Calculated properties

According to DFT (r2SCAN), BaO (space group F4̄3m, No. 216) has a calculated least direct gap of 3.86 eV. Measurements on BaO (NaCl type, Fm-3m) find a smallest direct gap of 3.98 eV (single crystal, 2 K, direct gap at X point).